Simulation summary

tetragonal LaVO4, +2% biaxial strain in the (100) plane by PBEsol -> strain energy E_s 9.609 meV/atom, average of the two in-plane principal stresses (tension taken as positive) 5.155 GPa
orthorhombic Ge8SiC in Imm2, no. 44, +3.38% shear strain between [100] and [010] by PET-OMat-S (machine-learned potential) -> strain energy E_s 2.813 meV/atom, shear stress 1.249 GPa
hexagonal CoCuSn2 in P-6m2, no. 187, -1% uniaxial strain along [11-20] by PET-MAD-S 1.6 (machine-learned potential) -> strain energy E_s 0.223 meV/atom, stress along the uniaxial loading direction (positive for tension) -0.454 GPa
rhombohedral Y2Sc5N7 in R-3m, no. 166, -1.5% biaxial strain in the (0001) plane by r²SCAN -> strain energy E_s 8.536 meV/atom, average of the two in-plane principal stresses (tension taken as positive) -7.204 GPa
orthorhombic TaNb2N3 in Pmn2_1, no. 31, +1.6% biaxial strain in the (001) plane by PET-OMAD-S (machine-learned potential) -> strain energy E_s 10.99 meV/atom, average of the two in-plane principal stresses (tension taken as positive) 10.18 GPa
monoclinic Y2GeSiO7 in Pm, no. 6, +2% biaxial strain in the (001) plane by PBE -> strain energy E_s 6.119 meV/atom, average of the two in-plane principal stresses (tension taken as positive) 3.581 GPa
wurtzite InAs in P6_3mc, no. 186, -1% uniaxial strain along [1-100] by PBE -> strain energy E_s 0.560 meV/atom, stress along the uniaxial loading direction (positive for tension) -0.640 GPa
CuPt-ordered Ga0.5Al0.5As, +3% uniaxial strain along [1-100], other dimensions held by PET-OMat-S (machine-learned potential) -> strain energy E_s 7.893 meV/atom, stress along the uniaxial loading direction (positive for tension) 3.486 GPa
Co3Ni2Si10 in Immm, +3% biaxial strain in the (001) plane by SevenNet-l3i5 (machine-learned potential) -> strain energy E_s 12.59 meV/atom, average of the two in-plane principal stresses (tension taken as positive) 4.776 GPa
monoclinic YSc2InN4 in P2/m, no. 10, +2.25% biaxial strain in the (001) plane by MACE-MPA-0 (machine-learned potential) -> strain energy E_s 15.42 meV/atom, average of the two in-plane principal stresses (tension taken as positive) 8.285 GPa
Cs2SnI6 in Fm-3m, -3% biaxial strain in the (001) plane, other dimensions held by PBEsol -> strain energy E_s 7.008 meV/atom, average of the two in-plane principal stresses (tension taken as positive) -0.984 GPa
10H-ZnS, +1.6% biaxial strain in the (10-10) plane, other dimensions held by PBEsol -> strain energy E_s 4.774 meV/atom, average of the two in-plane principal stresses (tension taken as positive) 2.661 GPa